DFT results

r²SCAN predicts that Ni5InAl2 (space group I4/mmm) has a calculated band gap Eg of 0.00 eV.

r²SCAN gives Zr4Al3C6 (space group P6_3/mmc) a volumetric mass density of 5.36 g cm⁻³, a decomposition energy ΔEd (compound minus competing phases) of -1 meV per atom, an atomisation energy per atom of 6.83 eV/atom and a total density of states (TDOS) at EF of 0.07 per eV per atom.

r²SCAN predicts that the (31-2) surface of Fe8Ni (space group C2/m) has a specific surface energy of 2.51 J m⁻².

r²SCAN predicts that ScHfAlSi2 (space group Imm2) has a calculated band gap Eg of 0.00 eV.

r²SCAN predicts that Tb3OsSi3 (space group C2/m) has a lowest formation energy of an AB + BA antisite defect pair of 2.45 eV.

r²SCAN gives Ti8Nb2Os (space group C2/m) (remark: the magnetic order is undecided) a largest atomic magnetic moment of 0.32 μB, a saturation magnetization of 0.00 T, a magnitude of the spin polarization at the Fermi level of 0.00 % and an energy of the lowest non-ferromagnetic order relative to the ferromagnetic state of -1 meV per magnetic atom.

r²SCAN predicts that LaP2(010) (space group Cc) has a H2 adsorption energy ΔE_ads in the molecular state from r2SCAN of -0.14 eV.

r²SCAN predicts that Ni2Si3 (space group Pnma) has an enthalpy of formation of -0.25 eV/atom.

HSE predicts that a neutral vacancy on the sulfur sublattice (VS) in ordered Mg0.75Hg0.25S (space group I-42m) (at the S-rich extreme) has an E_f of 2.96 eV.

r²SCAN predicts that HfGe (space group Pnma) has a shear modulus G of 73 GPa and a Young's modulus E of 185 GPa.

DD-RSH-CAM with spin-orbit coupling predicts that AgCd2GaS4 (space group I-42m) has a calculated excess of the smallest direct bandgap over the fundamental bandgap at the DD-RSH-CAM level of 0.00 eV.

r²SCAN gives a neutral vacancy on the copper sublattice (VCu) in Cu2CdGeSe3S (space group Cm) a total magnetic moment change ΔM upon vacancy formation of 0.00 μB.

r²SCAN gives Gd3InN(210) (space group Pm-3m) a specific surface energy of 1.33 J m⁻².

r2SCAN+rVV10 gives VTeS (space group C2/m) a calculated band gap Eg of 0.00 eV.

r²SCAN gives Ti5VC4(001) (space group C2/m) a specific surface energy of 2.33 J m⁻².

r2SCAN, from the Fermi surface gives Sc3Ni2 (space group P-1) a mean plasma energy ħω_p of 1.77 eV.

r²SCAN predicts that dilute-limit S incorporation in Hf2InN (space group P6_3/mmc) has a N-site substitutional solution enthalpy of S of -1.84 eV, a N-site substitutional solution enthalpy of S at solute saturation of 1.32 eV and a change in supercell volume on replacing one nitrogen atom with sulfur of 11.8 Å³.

r²SCAN predicts that Li2Pt5Si3 (space group Cmc2_1) has a volumetric mass density of 12.23 g cm⁻³, a decomposition energy ΔEd (compound minus competing phases) of 21 meV per atom, an atomisation energy per atom of 5.33 eV/atom and a total density of states (TDOS) at EF of 0.29 per eV per atom.

r2SCAN+rVV10 predicts that cubic perovskite CaHfO3 has a volumetric mass density of 6.55 g cm⁻³ and an atomisation energy per atom of 7.02 eV/atom.

r2SCAN+rVV10 gives Ca2AsI (space group R-3m) an enthalpy of formation of -1.65 eV/atom.

r²SCAN predicts that Hf2Ni6Pt (space group C2/m) has a shear modulus G of 80 GPa and a Young's modulus E of 212 GPa.

r²SCAN gives CuMn31N32 (space group I4/mmm) a volume per atom of 9.2 A^3/atom.

the study of doping limits (r2SCAN+rVV10, against HSE06's band edges) predicts that Hg2CdS3 (space group Cmc2_1) has a p-type pinning energy relative to the VBM of 0.17 eV and an n-type Fermi-level limit below EC of -0.66 eV.

HSE predicts that Hf5Al2C3 (space group R-3m) has a calculated band gap Eg of 0.00 eV.

r²SCAN predicts that TiMo2 (space group I4/mmm) has a volume per atom of 15.7 A^3/atom.

r²SCAN predicts that Bi4Si3O12 (space group I-43d) has an ion-clamped dielectric constant (r²SCAN) of 3.93.

r²SCAN predicts that SrPdGa3(131) (space group Cmcm) has a work function φ of 3.76 eV.

GGA-PBEsol predicts that Th5Tc3(0001) (space group P6_3/mcm) has a specific surface energy of 1.27 J m⁻².

r2SCAN, harmonic predicts that ThNb2O7 (space group C2/m) has a frequency of the lowest-lying optic mode at the Brillouin-zone centre (r²SCAN, imaginary taken as negative) of -2 cm⁻¹, a maximum Γ-point phonon frequency ω_max (r²SCAN, no non-analytic term correction) of 808 cm⁻¹, a min. cell-doubling phonon freq. (r2SCAN, imaginary as negative) of -27 cm⁻¹, a softest unstable phonon frequency calculated with the r2SCAN functional (negative, or 0 if there is none) of -27 cm⁻¹ and a maximum phonon frequency (r2SCAN) of 858 cm⁻¹.

RPBE predicts that the (010) surface of ScNiGa2 (space group Cmcm) has a RPBE-calculated hydrogen adsorption energy ΔE_H* of -0.11 eV, a RPBE-calculated sulfur adsorption energy ΔE_S* of -1.94 eV and a DFT-RPBE ΔΔE_ads(H − S) of 1.83 eV.

r²SCAN gives BaSrTi2O6 (space group I4mm) a volumetric mass density of 5.55 g cm⁻³, a decomposition energy ΔEd (compound minus competing phases) of 10 meV per atom and an atomisation energy per atom of 6.45 eV/atom.

HSE gives Ag2SiF6 (space group C2/m) a calculated direct band gap of 4.68 eV.